- amorphous InGaZnO4 of low density (5.53 g/cm³), O atom (bonded to 3 In and 1 Ga at 1.95 to 2.19 Å), defect-free, quenched sample 3: HSE06 on r2SCAN geometries (remark: such values missed their lab check; a learned potential made the glass) ¹⁷O quadrupole coupling constant (C_Q) -2.41 MHz